Task: estimate the vdW-DF-C09 result for CaLaAuCu in P3m1.
Answer: formation enthalpy -0.26 eV per atom

Q: What does PBEsol+U give for SrRhO6I in P312?
A: The mh* (harmonic average over directions) is 2.700 m₀.

Task: estimate the DFT-PBEsol result for GaAl4AsSb4 in R3m ((0001) biaxial strain, ε = +3%).
Answer: atomic volume 29.1 Å³ per atom

Task: estimate the hybrid DFT (HSE06) result for AgIrS2 in R-3m.
Answer: atomic volume 19.7 Å³ per atom

Q: What does PBEsol+DMFT give for MoMn2Pt in C2/m?
A: The calculated VBM–CBM gap is 0.00 eV.

Q: What does vdW-DF3-opt1 give for InBPSb in R3m (-1.5% strain applied along the [0001] axis)?
A: The atomic volume is 21.6 Å³ per atom.

Task: estimate the PET-MAD-S 1.6 (machine-learned potential) result for ordered AlAs0.2Sb0.8 in R3m ((0001) biaxial strain, ε = -0.8%).
Answer: atomic volume 27.8 Å³ per atom

Task: estimate the PET-OMat-S (machine-learned potential) result for Cd3HgS4 in Cmmm (remark: without LO-TO splitting).
Answer: highest-frequency Γ mode without LO–TO splitting 251 cm^-1

Task: estimate the SG4 result for InAlPBi in P-4m2.
Answer: bulk modulus B0 54 GPa

Task: estimate the PET-OMAD-S (machine-learned potential) result for ScRhAu4 in C2/m.
Answer: frequency of the lowest Γ-point optical mode (negative values denote imaginary frequencies) 55.25 cm^-1

Task: estimate the DFT (r2SCAN) result for ordered Cs0.2K0.8H in C2/m ((001) biaxial strain, ε = -1%).
Answer: maximum distance from Cs to its first-shell neighbors 3.058 angstrom and εzz (z normal to the (001) plane) 0.527 %

Task: estimate the r2SCAN+rVV10 result for SnGe3SeTe3 in Pm (-1.5% biaxial strain parallel to (001), zero out-of-plane strain) (remark: without LO-TO splitting).
Answer: highest-frequency Γ mode without LO–TO splitting 214 cm^-1

Q: What does DFT (r2SCAN) give for La2Zn2AsP in C2/m?
A: The DOS near EF (about ±0.4 eV) is 0.366 states/eV per atom, the largest normal-mode wavenumber at the simulation cell's Brillouin-zone center is 321.5 cm^-1 and the ΔH_mix relative to LaZnAs (P63/mmc) and LaZnP (P63/mmc) is 3.252 meV/atom.

Q: What does OFR2 give for Sr2Au in Pnnm (-1.2% biaxial strain in the (010) plane)?
A: The DOS near EF (about ±0.2 eV) is 0.614 states/eV per atom, the energy relative to the unstrained structure is 1.399 meV/atom and the avg. in-plane stress (+ = tension) is -0.350 GPa.

Task: estimate the DFT (r2SCAN) result for Ba2SrH3O3Br3 in R3 (-1% strain applied along the [11-20] axis).
Answer: calculated VBM–CBM gap 4.88 eV

Task: estimate the r2SCAN+D3(BJ) result for Ti3SSe3Te2 in P3m1.
Answer: D_calc 5.300 g/cm^3, mean nearest-neighbour distance 2.561 angstrom, unit-cell parameter a 3.579 angstrom, length of lattice vector c 18.86 angstrom and avg. NN distance at the Ti site (6 neighbors) 2.598 angstrom